compound	symmetry	theory	remark	alloy formation energy referenced to the P63/mmc phases of silver and palladium [meV per atom]
Pd7Ag	C2/m	r²SCAN+D3(BJ)-ATM	doubtful: it includes the strain energy of another functional's geometry	-20.50